First-principles data

CaSc$_2$F$_8$ (calcium scandium fluoride) (C2/m) was studied in HSE06 hybrid DFT, where its calculated smallest direct gap equals 8.24 eV.